Simulation summary

When the surface step Ti(CH₃)₂* + H* → Ti(CH₃)* + CH₄* on the Si/Ti-terminated (131) surface of C54 TiSi₂, indexed with a < b < c is calculated with rev-vdW-DF2 (remark: this method missed its lab check; the saddle is only one stage's, and another may be higher; DFT didn't follow the whole path), the activation barrier with respect to the separately adsorbed reactants is 1.36 eV. We ran rev-vdW-DF2 on the reaction BF* + H* → HF* + B* on Ir(100) (remark: this method missed its lab check) and found that its activation barrier with respect to the separately adsorbed reactants is 1.95 eV. When the step CH₃OH* + O* → CH₃O* + OH* on Mo(110) with a preadsorbed O coverage of 10.7 nm⁻² (surface cell area 1.12 nm²) is calculated with rev-vdW-DF2 (remark: this method missed its lab check on clean surfaces' barriers; the layer has a lower arrangement that the search missed; the layer rearranges into a higher form than its reference, and a lower one may exist), the activation barrier with respect to the separately adsorbed reactants is 0.62 eV and the transition-state destabilisation relative to the clean surface, both energies referenced to the gas (positive = less stable) is 0.73 eV. When the Langmuir–Hinshelwood step cyclo[CCCH₂CHCHCHCHCH](a) + O(a) → cyclo[CCCH₂CHCCHCHCH](a) + OH(a) over Rh(100) is calculated with r2SCAN+rVV10//rev-vdW-DF2 (remark: the same calculation in rev-vdW-DF2 missed its lab check), the activation barrier with respect to the separately adsorbed reactants is 1.43 eV.